r2SCAN meta-GGA gives cubic intermetallic LaMgCuAu in F$\bar{4}$3m, no. 216 a V/N of 21.8 Å³/atom.
r2SCAN meta-GGA gives hexagonal hafnium ruthenium silicide (Hf$_{6}$RuSi$_{2}$) in P$\bar{6}$2m, no. 189 an Im ε$_{inter}$ at ħω = 0.5 eV of 78, an Im ε$_{inter}$ at ħω = 0.75 eV of 45, an Im ε$_{inter}$ at ħω = 1 eV of 38, an Im ε$_{inter}$ at ħω = 1.25 eV of 24, an Im ε$_{inter}$ at ħω = 1.5 eV of 26 and an Im ε$_{inter}$ at ħω = 2 eV of 19.
r²SCAN + SOC predicts that Li4Sn3S8 in R-3m has a valence-band spin splitting of 0.00 meV, a linear-in-k valence-band spin-splitting parameter of 0.00 eV Å, a spin splitting Δ$_{CB}$ of 0.00 meV and a conduction-band spin-splitting coefficient α of 0.00 eV Å.
r2SCAN meta-GGA gives orthorhombic intermetallic VNiRuRh in Pmmm, no. 47 an absolute value of eQV_zz/h at the nickel nucleus of 2.03 MHz, a max. NQR freq. (Ni) of 1.03 MHz, an electric field gradient V$_{zz}$ at Ru of -4.86 ×10²¹ V/m², an EFG asymmetry parameter η at the Ru site of 0.87, an absolute value of eQV_zz/h at the ruthenium nucleus of 54.1 MHz and a max. NQR freq. (Ru) of 14.6 MHz.
r2SCAN meta-GGA gives rhombohedral intermetallic SrCa$_{2}$Mg$_{9}$ in R$\bar{3}$m, no. 166 an absorption cross section per unit volume of a small sphere in water from 400 to 700 nm of 22 μm²/μm³ and an absorption cross section per unit volume of a small sphere in water from 700 to 1350 nm of 3.2 μm²/μm³.
r²SCAN+U gives calcium chromite spinel an average electron effective mass of 1.20 m₀.
r2SCAN meta-GGA predicts that hexagonal rubidium technetium fluoride (Rb$_{3}$TcF$_{8}$) in P6$_{3}$mc, no. 186 has a Rb 4p orbital occupancy per atom of 6.0, a band center ε_4p − E$_{VBM}$ of occupied Rb states of -8.27 eV, a Tc 4d orbital occupancy per atom of 4.2, a band center ε_4d − E$_{VBM}$ of occupied Tc states of -4.38 eV, a F 2p orbital occupancy per atom of 5.6 and a band center ε_2p − E$_{VBM}$ of occupied F states of -3.20 eV.
r2SCAN meta-GGA predicts that orthorhombic europium aluminum hydride (EuAlH$_{5}$) in P2$_{1}$2$_{1}$2$_{1}$, no. 19 has a Eu atomic magnetic moment μ(Eu) of 6.68 μ_B.